Calculated properties

Q: What does LAK + defect scattering theory give for a titanium-for-ruthenium substitution in Ru2Al3 (I4/mmm) (remark: not checked against measurements)?
A: The Tr(Δρ_0)/(3c) (c → 0) is 28.6 μΩ cm per at.%.

Task: estimate the r2SCAN + defect scattering theory result for a molybdenum vacancy in moly disilicide (MoSi2) (I4/mmm) (remark: not checked against measurements; only the initial slope, as a whole at.% may add far less).
Answer: Tr(Δρ_0)/(3c) (c → 0) 82.2 μΩ cm per at.%, a-axis residual resistivity per atomic percent in the dilute limit 107 μΩ cm per at.% and dilute-limit defect resistivity per at.% for current along c 32.5 μΩ cm per at.%

Task: estimate the RPBE + defect scattering theory result for Al on Au's site in AuAl (P21/m) (the 2e Au site whose nearest neighbor is Al at 2.59 Å, cell with β = 92°) (remark: not checked against measurements).
Answer: Tr(Δρ_0)/(3c) (c → 0) 6.33 μΩ cm per at.%

Q: What does r2SCAN + defect scattering theory give for off-center Cl_Ta in ditantalum silicide (Ta2Si) (I4/mcm) (remark: not checked against measurements; spin-orbit coupling would change it)?
A: The Tr(Δρ_0)/(3c) (c → 0) is 65.0 μΩ cm per at.%, the a-axis residual resistivity per atomic percent in the dilute limit is 75.4 μΩ cm per at.% and the dilute-limit defect resistivity per at.% for current along c is 44.2 μΩ cm per at.%.